DFT (PBEsol) gives a neutral Ga vacancy (site 1 of 2) in CaYAu2Ga4 (Amm2) (32-atom cell, from the pure elements) an E_form of 1.44 eV.